When Sb_Cd in Cd1 Cl4 Mg1 (C2/m) (1 in every 6 substituted) is calculated with PBE+D3 (remark: doubtful: it includes the strain energy of another functional's geometry), the substitution energy is 2.61 eV.
When Zn_Mg^{0} in Mg1 O4 Zn3 (Amm2) (32-atom supercell, referenced to the pure elements) is calculated with MACE-MPA-0 (machine-learned potential), the formation energy is 2.40 eV.
When Cu_Ru in La1 P2 Ru2 (I4/mmm) (1 in every 10 substituted) is calculated with SevenNet-l3i5 (machine-learned potential), the substitution energy is 0.92 eV.
When the (010) surface of Co1 Cu1 Ni1 (Imm2) (d_slab = 8.8 Å) is calculated with optB88-vdW, the density of states within about 0.2 eV of the Fermi level is 1.264 states/eV per atom, the spin polarisation near the Fermi level is -76.08 % and the largest spin moment on one atom is 1.798 μB.
When I_Se (site 2 of 2) in epsilon-indium monoselenide (1 in every 16 substituted) is calculated with PET-OMat-S+D3(BJ) (machine-learned potential), the substitution energy is 0.41 eV.
We ran MACE-MPA-0 (machine-learned potential) on a neutral Si vacancy (5-fold site) in ThRhSi3 (I4mm) (25-atom cell, from the pure elements) and found that its formation energy is 1.61 eV.
We ran GGA-PBE on the (100) surface of Hf4AuCu (C2/m) (17.2 Å film) and found that its density of states within about 0.2 eV of the Fermi level is 1.204 states/eV per atom.
We ran GGA-PBEsol on the (001) surface of fcc nickel (d_slab = 6.9 Å) and found that its work function is 5.04 eV. As measured, it has a work function of 5.22 eV ((001) face).
When a two-dimensional crystal of Nb1 S4 V1 (Pm) (number of layers: 2) is calculated with PBE+D3(BJ), the mean distance to the nearest neighbour is 2.388 Å, the height between the outermost atoms is 8.990 Å and the mean spacing of the layers is 5.872 Å.
We ran LDA on a neutral Se-on-Pb antisite (site 1 of 3) in Pb5Se4Te (C2/m) (30-atom cell, from the pure elements) and found that its formation energy is 1.99 eV.
When V_Ga^{0} (next to 1 Ga and 3 Se) in Ga3 In1 Se3 Te1 (P3m1) (-0.75% biaxial strain in the (0001) plane of the ordered structure, 32-atom supercell, referenced to the pure elements) is calculated with LDA (remark: doubtful: it includes the strain energy of another functional's geometry), the formation energy is 1.39 eV.
When the (110) surface of beta-cristobalite silica (I-42d) (d_slab = 5.3 Å) is calculated with PBE+D3(BJ), the ionization potential is 7.44 eV. Measurements on SiO2 (amorphous) find an ionisation energy of 9.4 eV.